Computed values

GGA-PBEsol run on Zn7S2Se2Te3 (C2/m) finished: density of states within about 0.4 eV of the Fermi level = 0.220 states/eV per atom
GGA-PBEsol run on Hf5TiFe4Ni2 (I4/mmm) finished: density of states within about 0.4 eV of the Fermi level = 0.757 states/eV per atom, shear modulus (Hill average) = 63.36 GPa, Young's modulus (Hill average) = 170.2 GPa, highest zone-centre vibration of the computed cell = 258.6 cm⁻¹, energy of mixing from Hf3Fe2Ni and Ti3Fe2Ni in the P4/mmm structure = 9.580 meV/atom, Poisson's ratio (Hill average) = 0.343
HSE run on CoRhTa10 (I4/mmm) finished: density of states within about 0.4 eV of the Fermi level = 0.692 states/eV per atom, highest zone-centre vibration of the computed cell = 193.9 cm⁻¹, energy of mixing from Ta5Rh and Ta5Co in the P4/mmm structure = 6.568 meV/atom
GGA-PBEsol run on CMgSc2Sn (P4/mmm) finished: density of states within about 0.4 eV of the Fermi level = 0.200 states/eV per atom
LDA run on HfSSe (P3m1), keeping the MoSSe lattice finished: density of states within about 0.4 eV of the Fermi level = 0.457 states/eV per atom
WC run on Ir3NiSi2 (P-4m2) finished: density of states within about 0.4 eV of the Fermi level = 0.623 states/eV per atom
MS-B86bl run on CuAlSeS (Cm) finished: density of states within about 0.4 eV of the Fermi level = 0.108 states/eV per atom
GGA-PBEsol run on GaHf3Rh6Zn2 (Immm), at a pressure of 5 GPa finished: density of states within about 0.4 eV of the Fermi level = 0.441 states/eV per atom
GGA-PBEsol run on NbTi5C6 (P-3m1) finished: density of states within about 0.4 eV of the Fermi level = 0.221 states/eV per atom
optB88-vdW run on AlB2-type TiB2 (P6/mmm) finished: density of states within about 0.4 eV of the Fermi level = 0.150 states/eV per atom, Drude plasma energy (mean over directions) = 3.536 eV, Drude plasma energy (in the basal plane) = 3.620 eV, resistivity times mean free path, ρλ (mean over directions) = 23.39 10⁻¹⁶ Ω m², resistivity times mean free path, ρλ (in the basal plane) = 21.54 10⁻¹⁶ Ω m², resistivity times mean free path, ρλ (along c) = 28.26 10⁻¹⁶ Ω m²
LDA (VWN) run on LaAg2Si2 (Fmmm) finished: density of states within about 0.4 eV of the Fermi level = 0.278 states/eV per atom
rVV10 run on ordered TiTaSe0.25S0.75 (I4mm) finished: density of states within about 0.4 eV of the Fermi level = 0.596 states/eV per atom, shear modulus (Hill average) = 51.00 GPa, Young's modulus (Hill average) = 124.3 GPa, highest zone-centre vibration of the computed cell = 337.2 cm⁻¹, energy of mixing from TiTaSe and TiTaS in the P4/nmm structure = 2.167 meV/atom, Poisson's ratio (Hill average) = 0.218